crystal & system & functional & remark & core-level C 1s binding-energy shift (relative to C bonded to 2 H and 2 C in gaseous butanal, a mean over 2 such atoms) [eV] \\
\hline
dried amorphous SiO2, with strained, exposed Si and 1.4 free OH per nm² & C atom (bonded to 2 H and 2 C; one of 2 alike) of intact adsorbed butanal, coverage 0.69 per nm² & PBEsol ΔSCF on r2SCAN+rVV10 geometries & not checked against measurements; one small patch, and a learned potential made the glass; the surface is metastable, as it has a lower form; at best metastable, as a reacted form is lower & 0.80 \\